Calculated properties

Crystal, Symmetry, Case, Theory, Remark, Result
aluminium nitride, -, beryllium substitutional on aluminum neighboring a zirconium substitutional on aluminum, HSE06, -, μ_spin(q = +1) 1 Bohr magnetons; μ_spin(q = 0) 0 Bohr magnetons; μ_spin(q = -1) 1 Bohr magnetons
HfSiO4, I41/amd, B on Si's site next to B on Si's site, HSE06, the host may rearrange around B_Si–B_Si(+1); a lower state of B_Si–B_Si(+1) may be missing, μ_spin(q = +1) 1 Bohr magnetons